Calculated properties

[HLE17] TiRu2HfO8 in Cmm2: DOS near EF (about ±0.4 eV) = 0.500 states/eV per atom
[rev-vdW-DF2] WC-type HfS in P-6m2: DOS near EF (about ±0.4 eV) = 0.106 states/eV per atom
[DFT-LDA] Ag3AsO4 in P-43n: DOS near EF (about ±0.4 eV) = 0.316 states/eV per atom
[GGA-PBEsol] PdLa2Si3 in C2: DOS near EF (about ±0.4 eV) = 0.497 states/eV per atom
[optB88-vdW] SnCu6TeSe4S4 in Imm2: DOS near EF (about ±0.4 eV) = 0.472 states/eV per atom
[HSE] Sr2Ir2ZnCd3 in Pm: DOS near EF (about ±0.4 eV) = 0.408 states/eV per atom, enthalpy of mixing ΔH_mix from the R3m end members SrIrZn2 and SrIrCd2 = 2.139 meV per atom
[GGA-PBEsol] Zn4Ca2Si3Ge in Amm2 (remark: doubtful: it relaxed to a cell whose proportions differ from the given one's by over 8%): DOS near EF (about ±0.4 eV) = 0.250 states/eV per atom, frequency of the highest optical mode at Γ in the computed cell = 443.5 cm^-1, enthalpy of mixing ΔH_mix from the I4/mmm end members CaZn2Si2 and CaZn2Ge2 = 1.726 meV per atom
[r²SCAN] Sr3Ca3Pt3AgAu2 in C2: DOS near EF (about ±0.4 eV) = 0.371 states/eV per atom, frequency of the highest optical mode at Γ in the computed cell = 182.0 cm^-1, enthalpy of mixing ΔH_mix from the Amm2 end members SrCaPtAu and SrCaPtAg = -0.968 meV per atom
[r2SCAN+rVV10] Ti6NbMo2Ni3 in Cmmm: DOS near EF (about ±0.4 eV) = 0.961 states/eV per atom, enthalpy of mixing ΔH_mix from the P4/mmm end members Ti2NbNi and Ti2MoNi = 11.25 meV per atom
[LDA (VWN)] Nb4TeSe in Imma: DOS near EF (about ±0.4 eV) = 0.628 states/eV per atom
[TPSS] PdBaSiGe2 in Fmm2: DOS near EF (about ±0.4 eV) = 0.360 states/eV per atom
[WC] B2 CoHf in Pm-3m: DOS near EF (about ±0.4 eV) = 0.905 states/eV per atom, near-EF spin polarization = -0.61 %, max. atomic spin moment ms = 0.961 Bohr magnetons